Formula; Symmetry; System; Theory; Remark; Result
amorphous In-Ga-Zn oxide (In:Ga:Zn = 2:3:1); -; "Ga atom (bonded to 4 O; 2.08 Å from the defect) at an O vacancy holding one H (charge -1; as H on metal; the missing O was bonded to 1 In, 2 Ga and 1 Zn; nearest metals Zn at 1.5 Å, Ga at 1.8 Å, Ga at 2.1 Å, Zn at 2.6 Å and In at 3.6 Å)"; HSE06 on r²SCAN geometries; "such values missed their lab check; a learned potential made the glass; metals trap two of the electrons, and in HSE06 such forms are almost never as stable as charge +1; the sign means little, as η is near 1"; quadrupole coupling C_Q of ⁷¹Ga -26.1 MHz
N on O's site in amorphous In-Ga-Zn oxide (In:Ga:Zn = 3:1:1); -; Fermi level at the conduction band minimum, against ½N2 and ½O2; HISS; "a learned potential made the glass; not checked against measurements, and a related check on crystals missed; a single hole may be bound too weakly"; standard deviation over sites of the formation energy (charge 0) 0.31 eV
gaseous FeH(CO)4; -; name: tetracarbonylhydridoiron; ωB97M-V//ωB97X-D3(BJ); -; "Fe 3d share of the extra electron's orbital in the relaxed anion 54 %; C 2p share of the extra electron's orbital in the relaxed anion 22 %; O 2p share of the extra electron's orbital in the relaxed anion 16 %; C 2s share of the extra electron's orbital in the relaxed anion 4 %; root-mean-square radius of the extra electron's orbital in the relaxed anion 1.6 Å"
bare Ru(0001); -; "dicarbonyl(cyclopentadienyl)(ethyl)ruthenium adsorbed on a full inhibitor layer of acetylacetone (enol) (bound by Hacac → C5H7O2* + ½ H2; 2.5 per nm²), less one molecule per cell,, 1.57 nm² cell"; r²SCAN+rVV10; "not checked against measurements; it binds more strongly between the inhibitors"; molecular adsorption energy (negative if bound) -0.92 eV
fourth transition state in the aqueous cleavage of the Si-Si bond of Si(NH2)3-SiH3 (a cluster model of silicon-rich nitride) by HF; -; "3 further explicit waters, etchant at 1 mol/L, associative path; at this point: Si-F forms"; ωB97M-V/SMD//B3LYP-D4; -; "Si-Si Wiberg bond order (bond to the leaving group) 0.89; intrinsic atomic orbital charge on the central Si 1.41 e; intrinsic atomic orbital charge on the leaving Si 0.31 e; Si-F Wiberg bond order (forming bond) 0.15"
unsupported 8-cation-layer (011) slab cleaved from ferroelectric o-Hf0.5Zr0.5O2 (Pca21); -; P_s along c, interleaved Hf and Zr atomic layers, double-sided H2O adsorption, 5 per side per 37 Å² cell; r²SCAN on r²SCAN+rVV10 geometries; "not checked against measurements; includes the effect of the field from its faces' net charge"; "excess energy per surface area (mean of both faces, relative to the crystal and free H2O at 0 K) -0.606 J/m²; energy relative to the bulk monoclinic (P21/c) phase and free H2O at 0 K -122.7 meV per cation"
W(110) (clean) vs. a-SiO2 (4.1 OH nm⁻²); -; "initial uptake of triethylaluminium after the inhibitor aniline (100 Pa; a full layer wherever it stays), P_prec = 10 Pa"; transition-state theory on rev-vdW-DF2//r²SCAN+rVV10 (no better than guessing on published processes); "this method missed its lab check on sticking probabilities; first steps on ideal surfaces, not a film's selectivity; one patch of a glass that a learned potential made; the slab has a lower form; this approach missed its lab check on selectivity; uptake on W(110) may be too high"; "log10 of the uptake rate on W(110) over that on SiO2 (150 °C) 0.0; log10 of the uptake rate on W(110) over that on SiO2 (250 °C) 0.0; log10 of the uptake rate on W(110) over that on SiO2 (350 °C) -0.9"
YMgIn; No. 189; r2SCAN lattice parameters and atomic positions; PBEsol; -; "ballistic conductance per area (across the (0001) plane) 0.131 ×10¹⁵ S/m²; ballistic conductance per area (across the (10-10) plane) 0.0714 ×10¹⁵ S/m²; ballistic conductance per area (across the (11-20) plane) 0.0704 ×10¹⁵ S/m²; ballistic conductance per area (across the (10-11) plane) 0.117 ×10¹⁵ S/m²"
O vacancy with added N near the amorphous Al2O3/amorphous InGaZn4O7 interface; -; 6.4 Å into the a-InGaZn4O7 from interface 1; TASK; "one site in one model; a metastable level in HSE06; the glass itself may hold the carrier; includes a wider rearrangement of the stack; the same calculation in HSE06 missed its lab check"; transition level above valence band of amorphous InGaZn4O7 (+1/0) 0.71 eV
amorphous SiO2 with 4.1 OH per 100 Å² of surface; -; Ge2H6 adsorbed, 1.45 nm² surface unit cell, gas-phase pressure of 10 Pa; transition-state theory on ωB97M-V//r²SCAN+rVV10; "not checked against measurements; one patch of a glass that a learned potential made; the slab has a lower form"; log10 of the equilibrium fractional coverage by the intact molecule, ignoring reactions (250 °C) -6.9
polar orthorhombic (Pca21) ZrO2 with Al on 6.25% of the cation sites and compensating vacancies on 1.56% of the O sites; -; single-domain (001) epitaxial film at -3% in-plane biaxial strain, single Zr30Al2O63 SQS, 1 ∥ long axis, 3 ∥ polarization defined relative to the fluorite phase; r²SCAN+rVV10; -; clamped-ion elastic constant C33 467 GPa
CoSi(100) slab with one C atom substituted at the Co site 3.0 Å below its Co/Si-terminated surface; -; relaxed C position: off-site; RPBE on rescaled rev-vdW-DF2 geometries; "the same calculation in rev-vdW-DF2 missed its lab check on pure metals; the clean slab may be magnetic; metastable, as the impurity lies lower away from the site"; substitution energy (C taken from gaseous CH4 minus 2 H2, Co returned to ferromagnetic solid Co) 4.90 eV
*Ti(CH3)2 + *H → *Ti(CH3) + *CH4 on the mixed N/Ti-terminated TiN(100) surface; -; -; harmonic transition-state theory on r²SCAN+rVV10//rev-vdW-DF2; "the same calculation in rev-vdW-DF2 missed its lab check on barriers; only an estimate, as no saddle converged"; log10 of the backward rate constant in s⁻¹ (300 °C, per site at unit coverages) 12.2
underdense amorphous InGaZnO4 of density 4.75 g/cm³; -; "In atom (bonded to 6 O; 3.77 Å from the defect) at interstitial H (charge -1; as a hydroxyl; nearest metals In at 2.5 Å, Zn at 2.5 Å, In at 2.8 Å, Ga at 2.9 Å and In at 3.0 Å)"; r2SCAN; "such values missed their lab check, which had only other elements; a learned potential made the glass; metals trap two of the electrons, and in HSE06 such forms are almost never as stable as charge +1; the sign means little, as η is near 1"; "quadrupole coupling C_Q of ¹¹⁵In 223 MHz; field-gradient asymmetry η 0.93"
Pca21-phase Hf0.5Zr0.5O2 doped with 6.25% Al and 3.12% Ge (cation-site basis) and containing 1.56% compensating O vacancies (O-site basis); -; zero external stress, one Zr15Hf14Al2GeO63 SQS supercell, one domain, index 1 for the long axis and 3 for the polar axis, pointing along P relative to fluorite; LDA; not checked against measurements; piezoelectric constant d33,f of a clamped film (along c) -3.44 pm/V
gas-phase ion-pair formation e⁻ + TeCl(OiPr) → Te(OiPr)⁺ + Cl⁻ + e⁻; -; -; B2GP-PLYP-D3(BJ)//ωB97X-D3(BJ); not checked against measurements; thermochemical threshold energy at 0 K 7.12 eV
gas-phase reaction Ti(tBu)4 → Ti(tBu)3 + tBu; -; -; ωB97M-V//PBE0-D3(BJ); -; "bond dissociation enthalpy at 298 K 200.5 kJ/mol; Gibbs energy of reaction at 298 K and 1 bar 127 kJ/mol; Gibbs energy of reaction at 500 K and 1 bar 80 kJ/mol; Gibbs energy of reaction at 700 K and 1 bar 35 kJ/mol"
amorphous In2O3; -; O atom (bonded to 4 In at 2.05 to 2.34 Å), defect-free, quenched sample 1; r²SCAN with semicore states; "such values missed their lab check; a learned potential made the glass; the sign means little, as η is near 1"; quadrupole coupling C_Q of ¹⁷O -3.17 MHz
otherwise H-terminated Si(110); -; band of the bend of GeH bonded to two Ge and two Si (2 modes per cell) at the reacting site after the step GeH3* → GeH* + H2(g) (at two bonded surface atoms (Ge-GeH3 and Ge-H)), A_cell = 1.3 nm²; r²SCAN+rVV10; the product may have lower forms; "harmonic wavenumber (intensity-weighted mean) 572 cm-1; harmonic wavenumber with D in place of H 411 cm-1"
gas-phase RhCl(CO) + N2H4 → Rh(NH2)2Cl(CO) oxidative addition transition state; -; reaction path with 2S+1 = 1; ωB97X-D3(BJ); spin-contaminated; "N-N distance (breaking bond) 1.94 Å; N-N Mayer bond order (breaking bond) 0.57; Rh-N distance (shorter forming bond) 1.94 Å; Rh-N Mayer bond order (shorter forming bond) 0.83; Rh-N distance (longer forming bond) 2.23 Å; Rh-N Mayer bond order (longer forming bond) 0.51"
Si adatom on the mixed Al/Co-terminated CoAl(110) surface; -; 1.5 Si/nm², most stable site; BEEF-vdW on rescaled rev-vdW-DF2 geometries; "the same calculation in rev-vdW-DF2 missed its lab check on pure metals; metastable, as a structure with a displaced host atom lies lower"; adsorption energy (Si taken from solid Si, negative if exothermic) -0.36 eV
wz-AlN:In,La with 4.17% In and 4.17% La as percentages of all cation sites; -; fully relaxed, single Al44In2La2N48 SQS, single domain; PBEsol; the same calculation in r2SCAN+rVV10 missed its lab check; "piezoelectric constant d33 6.6 pm/V; piezoelectric constant d31 -2.9 pm/V; piezoelectric constant d15 -4.6 pm/V; piezoelectric constant d33,f of a clamped film (along c) 4.74 pm/V"
amorphous 4:2:3 indium-gallium-zinc oxide; -; Zn atom (bonded to 4 O at 1.93 to 2.01 Å), pristine structure from quench run 1; HSE06 on r²SCAN geometries; "such values missed their lab check; a learned potential made the glass; the sign means little, as η is near 1"; quadrupole coupling C_Q of ⁶⁷Zn 14.3 MHz
Si3N4/GaN system (polar GaN orientations); -; "Ga atom (bonded to 3 N at 1.83 to 1.87 Å; 2.3 Å from the defect's centre; 0.6 Å into the GaN from the interface at the Ga face (0001) of GaN) at an N vacancy (charge +3; 1.4 Å into the GaN from the interface at the Ga face (0001) of GaN) in a stack"; HSE06; one small model of the interface; intrinsic-atomic-orbital (IAO) charge of Ga (ground state) 0.87 e